Computed values

1. hydroxylated monoclinic HfO2(001), with 7.6 bridging OH per nm², C atom (in C4H12HfN2; bonded to 3 H and N; one of 4 alike) of the adsorbed product of the step O-H* + O-Hf(NMe2)3* → (O)2Hf(NMe2)2* + HNMe2 (earlier: Hf(NMe2)4 binds at O-H and loses NMe2 as HNMe2), coverage 0.95 per nm²: r²SCAN+rVV10 (remark: the product may have lower forms) shortest C–H bond length 1.09 Å, max. C-H bond distance 1.10 Å, d(C–N) 1.47 Å, height above the topmost non-hydrogen atom of the adsorbate-free surface 2.3 Å
2. bare Mo(110) slab, C atom (bonded to 3 H and C) of intact adsorbed HNEtMe, adsorbed at an areal density of 0.89/nm²: r²SCAN+rVV10 shortest C–H bond length 1.09 Å, max. C-H bond distance 1.10 Å, bond length d(C-C) 1.51 Å, height above the topmost non-hydrogen atom of the adsorbate-free surface 3.4 Å
3. bare Cu(110) slab, C atom (in C2H6Al; bonded to 3 H and Al) of the adsorbed product of the step AlMe3 → AlMe2* + Me*, adsorbed at an areal density of 0.93/nm²: r²SCAN+rVV10 (remark: the product may have lower forms) shortest C–H bond length 1.09 Å, max. C-H bond distance 1.10 Å, d(C–Al) 1.98 Å, height above the topmost non-hydrogen atom of the adsorbate-free surface 2.7 Å